Calculated properties

tetragonal WOsLiO₆ (P4₂nm); r²SCAN; energy above hull (E_hull): 38 meV atom⁻¹; E_coh per atom: 5.70 eV per atom; ρ: 8.10 g/cm3; SOC-corrected formation energy: -1.840 eV per atom
monoclinic SnIn₄S₇ (Pc); r²SCAN+rVV10; energy above hull (E_hull): 65 meV atom⁻¹; E_coh per atom: 3.63 eV per atom; ρ: 4.03 g/cm3; SOC-corrected formation energy: -0.663 eV per atom